DFT results

When Ru (hcp) sigma-7 (21-30)[0001] symmetric tilt boundary containing Sb (Ru substitutional site, 2.7 Å off the boundary plane, 1 solute/0.61 nm²) is calculated with r2SCAN meta-GGA (remark: this method missed its lab check), the segregation energy from substitutional solution in bulk ruthenium (negative when the solute is bound) is -0.81 eV.